DFT results

[r2SCAN meta-GGA] trigonal CuGa6Pd2 (space group P-3m1): wavelength (dip in reflectance) = 530 nm, reflectance (dip in reflectance) = 58 %
[r2SCAN meta-GGA] orthorhombic Al2BiCa6 (space group Immm): wavelength (dip in reflectance) = 610 nm, reflectance (dip in reflectance) = 48 %
[r2SCAN meta-GGA] cubic AlCoNiV (space group F-43m): wavelength (dip in reflectance) = 440 nm, reflectance (dip in reflectance) = 48 %
[r2SCAN meta-GGA] tetragonal Be12Cr (space group I4/mmm): wavelength (dip in reflectance) = 540 nm, reflectance (dip in reflectance) = 45 %
[r2SCAN meta-GGA] tetragonal Ag4O4S (space group I-42m): wavelength (dip in reflectance) = 500 nm, reflectance (dip in reflectance) = 13 %
[r2SCAN meta-GGA] tetragonal RhRuSi2Y (space group I-4m2): wavelength (dip in reflectance) = 610 nm, reflectance (dip in reflectance) = 50 %
[r2SCAN meta-GGA] Ca2Pt2InSn3 (space group Cm): wavelength (dip in reflectance) = 720 nm, reflectance (dip in reflectance) = 50 %
[r2SCAN meta-GGA] cubic BaCoGa3 (space group Pm-3m): wavelength (dip in reflectance) = 740 nm, reflectance (dip in reflectance) = 45 %
[r2SCAN meta-GGA] tetragonal B4Y (space group P4/mbm): wavelength (dip in reflectance) = 530 nm, reflectance (dip in reflectance) = 29 %
[r2SCAN+rVV10] NiV2S6 (space group C2/m): wavelength (dip in reflectance) = 520 nm, reflectance (dip in reflectance) = 37 %
[r2SCAN meta-GGA] monoclinic N6TaY5 (space group C2/m): wavelength (dip in reflectance) = 580 nm, reflectance (dip in reflectance) = 4 %
[r2SCAN meta-GGA] Sc3Hf2Zr (space group P21/m): wavelength (dip in reflectance) = 700 nm, reflectance (dip in reflectance) = 50 %
[r2SCAN meta-GGA] tetragonal Ba2NiZn4 (space group I4/mmm): wavelength (dip in reflectance) = 560 nm, reflectance (dip in reflectance) = 40 %
[r2SCAN meta-GGA] orthorhombic N2Sc2Zr (space group Immm): wavelength (dip in reflectance) = 410 nm, reflectance (dip in reflectance) = 25 %
[r2SCAN meta-GGA] cubic CoSrZn3 (space group Pm-3m): wavelength (dip in reflectance) = 480 nm, reflectance (dip in reflectance) = 36 %
[r2SCAN meta-GGA] trigonal Ca3Cu2Ni2Sb4 (space group P-3m1): wavelength (dip in reflectance) = 630 nm, reflectance (dip in reflectance) = 28 %
[r2SCAN+rVV10] rhombohedral CsEuS2 (space group R-3m): wavelength (dip in reflectance) = 600 nm, reflectance (dip in reflectance) = 12 %
[r2SCAN meta-GGA] K4IrH6 (space group Im-3m): wavelength (dip in reflectance) = 600 nm, reflectance (dip in reflectance) = 1 %
[r2SCAN meta-GGA] Hf3ZrCN3 (space group Pm-3m): wavelength (dip in reflectance) = 420 nm, reflectance (dip in reflectance) = 11 %
[r2SCAN meta-GGA] Sr2MgAu2Zn (space group Ibam): wavelength (dip in reflectance) = 610 nm, reflectance (dip in reflectance) = 58 %
[r2SCAN+rVV10] Ca2RhIn (space group Cm): wavelength (dip in reflectance) = 400 nm, reflectance (dip in reflectance) = 41 %
[r2SCAN meta-GGA] hexagonal Mg3Pd2PtSc3 (space group P-62m): wavelength (dip in reflectance) = 390 nm, reflectance (dip in reflectance) = 35 %
[r2SCAN meta-GGA] CsCl-type TlY (space group Pm-3m): wavelength (dip in reflectance) = 740 nm, reflectance (dip in reflectance) = 59 %
[r2SCAN meta-GGA] SmAu2Si2 (space group I4/mmm): wavelength (dip in reflectance) = 630 nm, reflectance (dip in reflectance) = 49 %
[r2SCAN meta-GGA] hexagonal CaMgZn (space group P-62m): wavelength (dip in reflectance) = 610 nm, reflectance (dip in reflectance) = 65 %
[r2SCAN meta-GGA] tetragonal Ag2BaGeSn (space group P4/nmm): wavelength (dip in reflectance) = 480 nm, reflectance (dip in reflectance) = 36 %
[r2SCAN meta-GGA] Zr2Co21B6 (space group Fm-3m): wavelength (dip in reflectance) = 420 nm, reflectance (dip in reflectance) = 50 %
[r2SCAN meta-GGA] Fe4Co3 (space group R-3m): wavelength (dip in reflectance) = 480 nm, reflectance (dip in reflectance) = 51 %
[r2SCAN meta-GGA] monoclinic BBa2Ir2Si2 (space group C2/m): wavelength (dip in reflectance) = 520 nm, reflectance (dip in reflectance) = 34 %
[r2SCAN meta-GGA] Y2AgZn7 (space group P-4m2): wavelength (dip in reflectance) = 390 nm, reflectance (dip in reflectance) = 38 %
[r2SCAN meta-GGA] orthorhombic In3Sc4Si (space group Pmm2): wavelength (dip in reflectance) = 660 nm, reflectance (dip in reflectance) = 43 %
[r2SCAN meta-GGA] tetragonal Rh2Ti3W (space group P4/mmm): wavelength (dip in reflectance) = 430 nm, reflectance (dip in reflectance) = 46 %